First-principles data

HSE06 hybrid DFT gives Bi on Ga's site in free-standing monolayer GaSe (remark: a lower bound, as the guest's own compounds aren't counted; not checked against measurements) an E$_{f}$(q = 0), Ga-rich, μ_Bi = μ(solid Bi) of 2.32 eV and an E$_{f}$(q = 0), Se-rich, μ_Bi = μ(solid Bi) of 0.90 eV.

r2SCAN meta-GGA predicts that (Ca, Zr)-codoped w-AlN with Ca on 8.33% and Zr on 8.33% of cation sites ((0001) film at -2% biaxial strain, one quasi-random Al40Ca4Zr4N48 cell) (remark: not checked against measurements) has a lattice constant a of 3.146 Å and a cell parameter c of 5.134 Å.

harmonic transition-state theory on RPBE//rev-vdW-DF2 predicts that CCHCHCCHO(ads) → CHCHCCHO(ads) + C(ads) on Ir(111) has a log10 of the rate constant of the forward reaction in s⁻¹ at 200 °C of 1.3, a log10 of the rate constant of the forward reaction in s⁻¹ at 300 °C of 3.4, a log10 of the rate constant of the forward reaction in s⁻¹ at 400 °C of 4.9 and a log₁₀(k_−1/s⁻¹), reverse step, per site with θ = 1 for each reacting adsorbate, T = 300 °C of 4.6.

rev-vdW-DF2 gives SiHBr adsorbed on Si-terminated Mo3Si(110) (remark: some starts fell apart, so it may be short-lived) a shortest silicon-silicon bond from adsorbate to surface of 2.41 Å, a nearest surface Mo distance from adsorbate Si of 2.44 Å, a nearest surface Mo distance from adsorbate H of 1.83 Å, an internal Si-H bond length of the adsorbate of 1.70 Å and an internal Si-Br bond length of the adsorbate of 2.23 Å.

r2SCAN+rVV10 predicts that a freestanding (101)-oriented rutile TiO$_{2}$ (P42/mnm) film 6 cation layers thick (2×1 cell, with 1 H2O taken up on each face per 50 Å² cell) (remark: not checked against measurements; sensitive to the arrangement of H; the k-mesh can miss a band edge) has an average bulk-based EA of the two surfaces of 4.22 eV.

HSE06 hybrid DFT gives Al on Ti's site in tetragonal SrTiO3 (I4/mcm) (charge +1, spin 1, about C1 symmetry, nucleus: O with 1 Al at 1.89 Å, 1 Ti at 1.95 Å and 3 Sr at 2.77 to 2.82 Å, 2.61 Å from the atom with the most spin) (remark: some of the distortion may be the host's own) an isotropic ¹⁷O hyperfine constant A$_{iso}$ of -10.5 MHz, a ¹⁷O dipolar hyperfine coupling T (A∥ = a$_{iso}$ + 2T) of 5.76 MHz, a ¹⁷O quadrupole coupling constant of -1.34 MHz, a nuclear quadrupole coupling asymmetry η of 0.34, a spin density integrated over the atom's Voronoi cell of 0.131 electrons and a local s-channel spin population (PAW-sphere projection) of 0.004 electrons.

optB88-vdW//r2SCAN+rVV10 predicts that the reaction Mo(NtBu)2(NMe2)2 → Mo(NtBu)2(NMe2)* + NMe2* (Mo(NtBu)2(NMe2)2 = bis(tert-butylimido)bis(dimethylamido)molybdenum) at a full inhibitor layer of aniline (bound by aniline → C6H6N* + ½ H2; 4.5 per nm²), less one molecule per cell, on clean TiN(100) (1.78 nm² cell) (remark: not checked against measurements; other bonds change too; the inhibitors move aside, over an unknown barrier) has a reaction energy before product desorption, relative to the separated reactants of 0.20 eV.

r2SCAN on HSE06 geometries gives a W interstitial in 4H-silicon carbide (4H polytype, charge +3, spin 1/2, about Cs symmetry, nucleus: W with 6 C at 1.98 to 2.48 Å and 5 Si at 2.25 to 2.50 Å, part of the defect and with the most spin) a spin density integrated over the atom's Voronoi cell of 0.392 electrons.

HSE06 hybrid DFT predicts that indium substituting for tin in a free-standing black-phosphorus-like puckered SnS monolayer has a stable charge state, max. of 1 e and a minimum stable charge state of -1 e.

detailed balance with unit sticking on optB88-vdW//rev-vdW-DF2 gives SiCl3OC(CH3)(CHC(CH3)(O)) adsorbed on Si-terminated MnP-type RhSi(011) (axes b < a < c) (remark: the same calculation in rev-vdW-DF2 missed its lab check on binding energies; a lower, chelated state may have been missed) a common logarithm of the desorption rate coefficient k$_{des}$ in s⁻¹ at 200 °C of -4.8, a common logarithm of the desorption rate coefficient k$_{des}$ in s⁻¹ at 300 °C of -0.6 and a common logarithm of the desorption rate coefficient k$_{des}$ in s⁻¹ at 400 °C of 2.3.

rev-vdW-DF2//r2SCAN+rVV10 gives the ligand transfer F* + HCl → Cl* + HF, which hands Cl to a top Mg atom (originally bonded to 5 F) on MgF2(110) (1.58 nm² cell) (remark: not checked against measurements; the ligand ends on another atom) a net reaction energy including product desorption, relative to the separated reactants of 0.41 eV.

DFT (PBEsol) predicts that Al_2 on α-cristobalite SiO$_{2}$(101) with 4.9 F/nm² (lowest form found, unreacted with the surface) (remark: the same calculation in r2SCAN+rVV10 missed its lab check; rests on an intact structure that is metastable against reacting with the surface) has a binding energy per atom relative to isolated adatoms (positive = bound) of 0.78 eV, a detachment energy of one atom to an isolated adatom of 1.56 eV, a formation energy per atom relative to the bulk metal of 2.87 eV and an E$_{bind}$ per atom, free-atom reference (positive = stable) of 0.94 eV.

r2SCAN+rVV10 gives (In, La)-codoped w-AlN with In on 4.17% and La on 4.17% of cation sites (stress-free, one quasi-random Al44In2La2N48 cell) an average Born effective charge of N perpendicular to the c axis of -2.62 e and an average cc component of the Born effective charge tensor of N of -2.76 e.

PBEsol ΔSCF on HSE06 geometries gives a Hf atom (bonded to 6 O at 2.02 to 2.27 Å and 1 F at 2.19 Å; bonded to the added F; 2.2 Å into the amorphous HfO2 from the interface) at an O vacancy with added 2 F (charge +2; 0.9 Å into the amorphous HfO2 from the interface) in a stack of amorphous HfO2 on amorphous InGaZnO4 (remark: atoms' shifts narrowly missed their lab check; one small model of the interface; includes a wider rearrangement of the stack; atoms move off their sites; the frozen core made Hf's shifts 21% too large in test molecules) a Hf 4f BE shift vs. the same atom without the defect of 0.22 eV, an initial-state part of the defect-induced Hf 4f BE shift (same atom, with vs. without the defect) of 0.17 eV and a core-hole screening contribution to the Hf 4f shift with respect to the same atom in the absence of the defect of 0.05 eV.

ωB97X-D3(BJ) predicts that gaseous [(CuF)2]⁺ (doublet, cation of: copper monofluoride dimer) has a zero point energy (ZPE) of 0.123 eV, a smallest harmonic wavenumber of 54 cm-1 and a highest harmonic vibrational frequency of 750 cm-1.

HSE06 hybrid DFT predicts that substitutional Pt in diamond cubic silicon (in its lowest form at each charge) has a relaxation volume at charge +1, Fermi level at the top of the valence band of -1.3 Å3, a ΔV$_{rel}$ (q = +1, E$_{F}$ = E$_{C}$) of -4.2 Å3, a lower bound over defect orientations of the formation energy change per unit tensile biaxial strain in the (001) plane, charge +1, Fermi level at VBM of -32 meV/%, a max. slope of formation energy vs. (001) biaxial tensile strain across orientational variants of the defect, q = +1, E$_{F}$ = VBM of 31 meV/%, a strain derivative of the defect formation energy for uniaxial stress along [110] (tensile strain positive), charge state +1, E$_{F}$ at the VBM, minimum over defect orientations of -61 meV/% and a max. dE_f/dε over orientations (uniaxial stress ∥ [110], tensile ε > 0, q = +1, E$_{F}$ = E$_{VBM}$) of 31 meV/%.